Simulation summary

Cs<sub>4</sub>PtO<sub>4</sub> (C2/m, #12) by N12 (remark: doubtful: it includes the strain energy of another functional's geometry) -> ΔH<sub>f</sub> -1.0 eV atom⁻¹
CoAg8 (I4/mmm) by BEEF-vdW -> ΔH<sub>f</sub> 0.1 eV atom⁻¹
In<sub>3</sub>GaTe<sub>2</sub>S<sub>2</sub> (F222, #22) by DFT-r2SCAN -> ΔH<sub>f</sub> -0.4 eV atom⁻¹
cubic perovskite cesium magnesium fluoride, initial symmetry I4/mcm by DFT (LDA) -> ΔH<sub>f</sub> -3.5 eV atom⁻¹
TaNbO<sub>5</sub> (Pm, #6) by MACE-MPA-0 (machine-learned potential) (remark: doubtful) -> ΔH<sub>f</sub> -2.9 eV atom⁻¹
MnFeHfGa<sub>2</sub> (I-4m2, #119) by DFT-HSE06 (remark: doubtful) -> ΔH<sub>f</sub> -0.2 eV atom⁻¹
FeCo<sub>3</sub>B<sub>2</sub> (Fmm2, #42) by DFT-r2SCAN -> ΔH<sub>f</sub> -0.2 eV atom⁻¹
Ta<sub>2</sub>N<sub>2</sub>SO (P-1, #2) by DFT-PBEsol -> ΔH<sub>f</sub> -1.5 eV atom⁻¹